α-cristobalite SiO2(101) with mixed OSiMe3/OH termination (2.4 and 2.4 nm⁻², respectively), etch step (*O)Si(CH3)3 + SF4(g) → (*O)SiF(CH3)2 + CH3(SF3)(g) (SF4 replacing CH3), 1.63 nm² cell
functional: r2SCAN+rVV10
Si-F separation at the saddle point (bond formed in the reaction): 1.85 Å
C-S separation at the saddle point (bond formed in the reaction): 2.24 Å
F-S separation at the saddle point (bond broken in the reaction): 2.13 Å
Si-C separation at the saddle point (bond broken in the reaction): 2.22 Å
lower bound for the TS imaginary mode (magnitude): 299 cm-1

amorphous form of InGaZnO4, O atom (neighbours Ga at 1.85 Å (which has 3 O), Ga at 1.89 Å (4 O), In at 2.13 Å (6 O); 3.24 Å from the defect) at an O vacancy (charge +1; the missing O was bonded to 2 Ga and 1 Zn; nearest metals Ga at 2.3 Å, Zn at 2.7 Å, Ga at 3.2 Å, Ga at 3.3 Å and Zn at 3.5 Å)
functional: HSE06 on r2SCAN geometries
remark: not checked against measurements; a learned potential made the glass; this form is never the stable one in HSE06
isotropic hyperfine interaction constant of the ¹⁷O nucleus: -45.3 MHz
smallest-magnitude principal value of the ¹⁷O hyperfine tensor: -34.6 MHz
intermediate-magnitude principal component of the oxygen-17 hyperfine interaction: -35.2 MHz
principal ¹⁷O HFCC (largest in magnitude): -66.0 MHz